Simulation summary

Crystal	Space group	Case	Method	Remark	Defect formation energy [eV]
Ca-Ir-Al compound Ca₂Ir₂Al₃	#12	point defect Ir_Al× (next to 3 Al and 3 Ir), 28-atom supercell, referenced to the pure elements	OFR2	doubtful: it includes the strain energy of another functional's geometry	1.40